First-principles data

According to DFT-LDA, tetragonal sodium magnesium arsenide NaMgAs (P4/nmm) has a computed band gap of 1.1 eV. At the PBEsol on HSE06 bands with spin–orbit coupling level, wurtzite ZnS (P63mc) shows an electron mobility at 300 K (mean over directions) of 457.1 cm²/(V s), an electron mobility at 300 K (in the basal plane) of 449.9 cm²/(V s), an electron mobility at 300 K (along c) of 471.5 cm²/(V s), a hole mobility at 300 K (mean over directions) of 40.99 cm²/(V s), a hole mobility at 300 K (in the basal plane) of 45.98 cm²/(V s) and a hole mobility at 300 K (along c) of 31.01 cm²/(V s). When ZnS (phase not stated) is measured, the electron mobility is 180 cm²/(V s) (298 K), the hole mobility is 10 cm²/(V s) (300 K, high purity) and the hole mobility is 10 cm²/(V s) (single crystal, 300 K). When ZnS (wurtzite, P63mc) is measured, the electron mobility is 165 cm²/(V s) (along c, drift mobility). When ZnS (α, wurtzite, P63mc) is measured, the electron mobility is 165 cm²/(V s) (in the basal plane).